With Eliashberg theory (on r2SCAN's linear response, with PBEsol's spin-orbit correction), we obtain for C₄Hf₃Ti [Pm-3m, #221] a Sommerfeld coefficient γ (r2SCAN, SOC-corrected where applicable) of 3.03 mJ/(mol K²), an anisotropic Migdal–Eliashberg critical temperature T_c (r²SCAN, SOC-corrected where applicable) of 0.0 K, a λ_e-ph of 0.23, a superconducting critical temperature T_c (isotropic Migdal–Eliashberg, r2SCAN, with any spin–orbit coupling correction) of 0.0 K, a product λ⟨ω²⟩ of EPC constant and mean square phonon frequency in r2SCAN, with any SOC correction of 527 meV² and an Allen–Dynes logarithmic average frequency of 36.0 meV.